RPBE on PBEsol geometries predicts that the Cu vacancy at the 1/2⟨110⟩ edge dislocation in cubic Cu (space group Fm-3m, #225) (b = 1/2⟨110⟩, line direction ⟨112⟩, slip plane (111), defect spacing of 8.7 Å along the line) (remark: the same calculation in r2SCAN missed its lab check) has a binding energy to the dislocation (positive if they attract) of 0.27 eV.
harmonic transition-state theory on r2SCAN+rVV10//rev-vdW-DF2 predicts that Rh(CH3C(CH2)CH3)F5(ad) → RhF5(ad) + CH3C(CH2)CH3(ad) on RhAl(110) (Al/Rh termination) (remark: the same calculation in rev-vdW-DF2 missed its lab check on barriers; only an estimate, as no saddle converged) has a log10 of the forward rate constant in s⁻¹ (200 °C) of 10.4, a log10 of the forward rate constant in s⁻¹ (300 °C) of 10.9, a log10 of the forward rate constant in s⁻¹ (400 °C) of 11.3 and a log10 of the backward rate constant in s⁻¹ (300 °C, per site at unit coverages) of 0.6.
DFT (r2SCAN) predicts that a Ga atom (bonded to 4 O; 2.87 Å from the defect) at interstitial H (charge -1; as H on metal; nearest metals Ga at 1.8 Å, In at 2.0 Å, Zn at 2.3 Å, Ga at 2.9 Å and In at 3.2 Å) in non-crystalline InGaZnO4 (remark: not checked against measurements; a learned potential made the glass; usually not the lowest form at this charge; includes a lasting rearrangement of the glass; without the cell's charged background, about 0.2 eV higher per unit of positive charge; with the core hole its sign may differ) has an initial-state Ga 1s binding-energy shift (relative to its element's mean in the defect-free film) of 0.00 eV and an initial-state Ga 1s binding-energy shift (relative to the same atom without the defect) of -0.08 eV.
ωB97M-V//ωB97X-D3(BJ) gives the gas-phase dissociative ionization e⁻ + ZnEt2(OH2) → ZnEt(OH2) + C2H5⁺ + 2 e⁻ (remark: not checked against measurements) a thermochemical threshold energy at 0 K of 10.92 eV.